## CaTaTe₃ [P6₃/mmc, hexagonal]
PBE results
formation energy: -0.5 eV/atom

## Pb₈SeTe₇ [C2/m, monoclinic]
PET-MAD-S 1.6 (machine-learned potential) results
formation energy: -0.5 eV/atom

## cubic Laves phase ScAl₂
PBEsol results
formation energy: -0.5 eV/atom
observed: formation enthalpy -141.6 kJ/mol (reaction calorimetry)

## AuBiSe₂ [R3̄m, rhombohedral]
r2SCAN results
formation energy: -0.1 eV/atom